{"formula": "Al(OMe)3 adsorbed on hydroxylated α-Al2O3(0001), with 15.3 bridging OH per nm²", "case": "coverage 0.73 per nm², intact", "xc": "ωB97M-V//r²SCAN+rVV10", "remark": "not checked against measurements; counts from the monomer, though the vapour can be largely dimers", "adsorption energy (negative if bound) [eV]": -2.67}
{"formula": "AlMe3 adsorbed on hydroxylated bixbyite In2O3(111), with 3.4 bridging OH per nm²", "case": "coverage 0.56 per nm², intact", "xc": "r²SCAN+rVV10", "remark": "not checked against measurements; counts from the monomer, though the vapour can be largely dimers; at best metastable, as a reacted form is lower in r2SCAN+rVV10", "adsorption energy (negative if bound) [eV]": -2.19}
{"formula": "MeSH adsorbed on Si(100)-(2×1), with one H on each dimer atom", "case": "coverage 0.85 per nm², intact", "xc": "ωB97M-V//r²SCAN+rVV10", "remark": "not checked against measurements", "adsorption energy (negative if bound) [eV]": -0.33}
{"formula": "WF₆/α-MoO₃(010) (clean surface)", "case": "coverage 0.77 per nm², intact", "xc": "ωB97M-V//r²SCAN+rVV10", "remark": "not checked against measurements", "adsorption energy (negative if bound) [eV]": -0.38}
{"formula": "HNMe2 adsorbed on fluorinated monoclinic ZrO2(-111), with 18.0 F per nm²", "case": "coverage 0.75 per nm², intact", "xc": "r²SCAN+rVV10", "remark": "not checked against measurements; the surface is metastable, as it has a lower form; a bond of the surface opens", "adsorption energy (negative if bound) [eV]": -1.39}
{"formula": "CO adsorbate on a distorted, bare cubic TaN(100) slab", "case": "coverage 0.65 per nm², intact", "xc": "RPBE", "remark": "the same calculation in r2SCAN+rVV10 missed its lab check; the thin slab distorts; the surface is metastable, as it has a lower form; at best metastable, as a reacted form is lower in r2SCAN+rVV10; a bond of the surface opens", "adsorption energy (negative if bound) [eV]": -1.84}
{"formula": "HfCp2Me2 adsorbed on bare Co(0001)", "case": "coverage 1.19 per nm², intact", "xc": "rev-vdW-DF2", "remark": "the same calculation in r2SCAN+rVV10 missed its lab check", "adsorption energy (negative if bound) [eV]": -1.02}
{"formula": "Sn(NMe2)4 adsorbed on hydroxylated monoclinic HfO2(-111), with 2.3 terminal OH, 2.3 bridging OH and 2.3 H2O per nm²", "case": "coverage 0.76 per nm², intact", "xc": "rev-vdW-DF2//r²SCAN+rVV10", "remark": "not checked against measurements; at best metastable, as a reacted form is lower in r2SCAN+rVV10; a bond of the surface opens", "adsorption energy (negative if bound) [eV]": -1.04}
{"formula": "SiH₃F adspecies on the Si termination of CoSi₂(111)", "xc": "rev-vdW-DF2", "remark": "this method missed its lab check", "adsorption energy (negative if bound) [eV]": -0.26, "formation energy (against HF(g), SiH4(g) and H2(g)) [eV]": -1.36}
{"formula": "SiF₄/NiSi(010) (Ni/Si-terminated, axis convention b < a < c)", "xc": "optB88-vdW//rev-vdW-DF2", "remark": "the same calculation in rev-vdW-DF2 missed its lab check", "adsorption energy (negative if bound) [eV]": -0.27, "formation energy (against HF(g), SiH4(g) and H2(g)) [eV]": -5.63}
{"formula": "SiH3N(CH3)2 adsorbed on Si-terminated IrSi(011) (axes b < a < c) precovered with 3.8 PF3 per nm²", "case": "1.57 nm² cell", "xc": "RPBE//rev-vdW-DF2", "remark": "the same calculation in rev-vdW-DF2 missed its lab check on clean surfaces", "adsorption energy (negative if bound) [eV]": 1.01}
{"formula": "MoH2Cp2 adsorbed on Mo(110) precovered with 4.6 NH per nm²", "case": "1.75 nm² cell", "xc": "optB88-vdW//rev-vdW-DF2", "remark": "the same calculation in rev-vdW-DF2 missed its lab check on clean surfaces", "adsorption energy (negative if bound) [eV]": -3.69}
{"formula": "CH₂ adsorption complex on clean Rh(111)", "case": "coverage 1.01 per nm², intact", "xc": "r²SCAN+rVV10", "remark": "this method missed its lab check; at best metastable, as a reacted form is lower in r2SCAN+rVV10", "adsorption energy (negative if bound) [eV]": -4.32}
{"formula": "SiCl₃/α-cristobalite SiO₂(101), single-silanol density 4.9 nm⁻²", "case": "coverage 0.61 per nm², intact", "xc": "HSE06-D3//r²SCAN+rVV10", "remark": "the same calculation in r2SCAN+rVV10 missed its lab check", "adsorption energy (negative if bound) [eV]": -0.60}
{"formula": "Al(C₂H₅)F₂(ads) on CoAl(110) with Al/Co termination", "xc": "rev-vdW-DF2", "remark": "this method missed its lab check", "adsorption energy (negative if bound) [eV]": -1.76, "formation energy (against Al(s), CH4(g), HF(g) and H2(g)) [eV]": -3.01}
{"formula": "WF₆ adsorbed on the hydroxylated (010) surface of β-Ga₂O₃ bearing 5.8 terminal OH/nm² and 5.8 bridging OH/nm²", "case": "coverage 0.73 per nm², intact", "xc": "r²SCAN+rVV10", "remark": "not checked against measurements; at best metastable, as a reacted form is lower in r2SCAN+rVV10; a bond of the surface opens", "adsorption energy (negative if bound) [eV]": -1.31}